DFT results

Task: estimate the r2SCAN result for niobium indium carbide MAX phase.
Answer: volume 15.8 Å³ per atom

Task: estimate the r2SCAN result for CsTi3W6Si18N36 [P-6m2] (remark: the magnetic order is undecided).
Answer: largest atomic moment 0.23 μB, magnetisation 0.04 T and size of the spin polarisation at Fermi level 8 %

Q: What does r2SCAN+rVV10 give for monoclinic Sc5SiTe5 [#12]?
A: The surface energy of the lowest termination of the easiest face is 0.54 J/m² and the work function of the lowest termination of the easiest face is 4.08 eV.

Task: estimate the r2SCAN+rVV10 result for the (100) surface of PtSiS [P213].
Answer: surface energy 1.53 J/m²

Task: estimate the r2SCAN result for CsCl-type AlSc.
Answer: volume 19.1 Å³ per atom

Task: estimate the r2SCAN result for Li4CaZn [P-6m2].
Answer: theoretical band gap 0.00 eV

Task: estimate the HSE06 result for orthorhombic AsCa5GeNaO2 [#51].
Answer: theoretical band gap 0.69 eV

Q: What does the study of a defect (r2SCAN+rVV10, against HSE06's band edges, with one trapped carrier's self-interaction removed) give for the point defect Te_I in orthorhombic Br2Ge3I4 [#43]?
A: The defect's formation energy in mid-gap, under the growth that favours it is -0.24 eV.

Q: What does r2SCAN give for tetragonal Ba3O4 [#129]?
A: The net moment is 0.00 μB per atom.

Q: What does HSE06 give for monoclinic ferric antimonate [#13]?
A: The volume is 12.3 Å³ per atom.

Q: What does G₀W₀@r2SCAN (with r2SCAN's spin-orbit coupling added) give for CdHfO3 [R-3]?
A: The theoretical least direct gap by G0W0 with spin-orbit coupling is 5.09 eV and the theoretical excess of the least direct gap over the band gap by G0W0 with spin-orbit coupling is 0.15 eV.

Task: estimate the r2SCAN result for tetragonal F4Li2Mg [#91].
Answer: net moment 0.00 μB per atom

Task: estimate the the study of doping limits (r2SCAN, against HSE06's band edges) result for monoclinic AgF5Ge [#15].
Answer: n-type doping limit below the conduction-band bottom 1.33 eV

Task: estimate the r2SCAN result for trigonal BaIr3Rh3Tb2 [#164].
Answer: density 13.34 g/cm³, energy above competing phases 44 meV/atom and states at Fermi level 0.87 per eV per atom

Task: estimate the r2SCAN result for Mo2ReSi6 [I4/mmm].
Answer: volume 13.2 Å³ per atom

Task: estimate the r2SCAN result for the point defect He_i in δ-Al3Ni2 [#164].
Answer: change of the cell's net moment with one He atom added 0.00 μB